r2SCAN+rVV10 predicts that an O vacancy with added 2 H near the interface of amorphous Al2O3 on SnO(001) (1.1 Å into the amorphous Al2O3 from interface 1) (remark: one site in one model; one charge is only metastable; the same calculation in HSE06 missed its lab check) has a (+2/0) charge transition level above the VBM of SnO of -0.52 eV.